First-principles data

NbCaB4 [#191], (11-20) face, 7.7 Å thick layer | DFT (LDA) | density of states within about 0.2 eV of the Fermi energy 0.408 states/eV per atom
La4AuAg2Ga [R-3m], (11-20) surface, 7.9 Å film | r2SCAN+SOC | density of states within about 0.2 eV of the Fermi energy 0.900 states/eV per atom
Bi2AuMg6 [#189], (10-10) face, 6.6 Å thick layer | DFT-PBEsol (remark: doubtful) | density of states within about 0.2 eV of the Fermi energy 0.214 states/eV per atom
InAu4Sc5 [#123], (101) face, 6.6 Å thick layer | DFT (LDA) | density of states within about 0.2 eV of the Fermi energy 1.051 states/eV per atom
GaPt2CaSi [#129], (100) face, 8.3 Å thick layer | DFT-r2SCAN | density of states within about 0.2 eV of the Fermi energy 0.467 states/eV per atom
sudovikovite (PtSe2) | DFT-r2SCAN | density of states within about 0.2 eV of the Fermi energy 0.231 states/eV per atom | avg. Fermi velocity v_F 4.140 10⁵ m/s
AuPt2La2 [#127], (100) face, 11.5 Å thick layer | DFT-r2SCAN (remark: doubtful) | density of states within about 0.2 eV of the Fermi energy 0.599 states/eV per atom
SnNiSc [#216], (110) face, 6.5 Å thick layer | vdW-DF-cx | density of states within about 0.2 eV of the Fermi energy 0.991 states/eV per atom
PtRu2Ti3 [#123], (101) face, 8.8 Å thick layer | DFT-r2SCAN | density of states within about 0.2 eV of the Fermi energy 0.660 states/eV per atom
BiAg5Pd6 [#65], (010) face, 6.2 Å thick layer | DFT-r2SCAN (remark: doubtful) | density of states within about 0.2 eV of the Fermi energy 0.268 states/eV per atom
NiPtCo2Fe2 [#164], (10-10) face, 7.0 Å thick layer | BEEF-vdW (remark: doubtful: the cells may differ in a second way, such as a distortion that only some of them made, so their differences needn't come from the stated change) | density of states within about 0.2 eV of the Fermi energy 0.852 states/eV per atom | spin polarisation of the electronic states near the Fermi level -65.05 % | maximum spin magnetic moment on a single atom 2.834 Bohr magnetons
PdSr2 [#140], (101) face, 5.1 Å thick layer | r2SCAN+SOC | density of states within about 0.2 eV of the Fermi energy 0.537 states/eV per atom
In5AgNi2Pd2 [#156] | DFT-HSE06 | density of states within about 0.2 eV of the Fermi energy 0.333 states/eV per atom
Bi4PdRh [#123] | r2SCAN+SOC | density of states within about 0.2 eV of the Fermi energy 0.463 states/eV per atom
CoRh2Se6 [#12] | DFT-PBEsol | density of states within about 0.2 eV of the Fermi energy 0.292 states/eV per atom | G_H 58.11 GPa | Hill Young's modulus E_H 148.3 GPa | Hill-averaged Poisson ratio 0.276 | v_L (polycrystal) 4.965 km s⁻¹ | transverse acoustic velocity v_T in polycrystalline form 2.760 km s⁻¹
ZnCo2Hf2 [#71] | DFT-r2SCAN | density of states within about 0.2 eV of the Fermi energy 0.811 states/eV per atom
ZnW2Ti3, (110)-oriented film, thickness ~9 Å, V replacing the outermost Ti atoms | DFT-PBEsol | density of states within about 0.2 eV of the Fermi energy 1.133 states/eV per atom | spin polarisation of the electronic states near the Fermi level -9.31 %
BiY6Se5 [#12], (010) face, 12.3 Å thick layer | DFT-r2SCAN | density of states within about 0.2 eV of the Fermi energy 0.428 states/eV per atom
Fe2AgAl3 [P4/mmm], (110) surface, 8.1 Å film | DFT-PBEsol | density of states within about 0.2 eV of the Fermi energy 0.902 states/eV per atom | maximum spin magnetic moment on a single atom 1.930 Bohr magnetons
V2TaGe6 [#21], (001) face, 13.2 Å thick layer | DFT-r2SCAN | density of states within about 0.2 eV of the Fermi energy 0.494 states/eV per atom | spin polarisation of the electronic states near the Fermi level 7.87 % | maximum spin magnetic moment on a single atom 2.038 Bohr magnetons
IrCo4Al5 [Cmmm] | r2SCAN+rVV10 | density of states within about 0.2 eV of the Fermi energy 0.394 states/eV per atom
IrWO4 [#65] | DFT (LDA) | density of states within about 0.2 eV of the Fermi energy 0.274 states/eV per atom
Sn2Ni2ScLa [#164], (10-10) face, 7.6 Å thick layer | DFT-r2SCAN | density of states within about 0.2 eV of the Fermi energy 0.861 states/eV per atom
NbTiSi [#189] | DFT (LDA) | density of states within about 0.2 eV of the Fermi energy 0.842 states/eV per atom
CaPtGa2 [Cmcm], (001) surface, 6.9 Å film | DFT-HSE06 | density of states within about 0.2 eV of the Fermi energy 0.326 states/eV per atom
CaYPt4Sn2 [P-6m2] | HISS | density of states within about 0.2 eV of the Fermi energy 0.387 states/eV per atom
L21 InAu2Y | DFT (LDA) | density of states within about 0.2 eV of the Fermi energy 0.422 states/eV per atom | avg. Fermi velocity v_F 8.527 10⁵ m/s
Cu4Au2Pt3 [#12] | r2SCAN+rVV10 | density of states within about 0.2 eV of the Fermi energy 0.379 states/eV per atom
Sc4Y [#87], (110) face, 10.4 Å thick layer | DFT (LDA) | density of states within about 0.2 eV of the Fermi energy 2.154 states/eV per atom
RuCeSi3 [#107] | DFT-HSE06 | density of states within about 0.2 eV of the Fermi energy 0.328 states/eV per atom
LaZn4 [Cmcm], (110) surface, 5.3 Å film | DFT-PBEsol (remark: doubtful) | density of states within about 0.2 eV of the Fermi energy 0.530 states/eV per atom
ZrHf2CN2 [#71], (010) face, 11.4 Å thick layer | r2SCAN+SOC | density of states within about 0.2 eV of the Fermi energy 0.272 states/eV per atom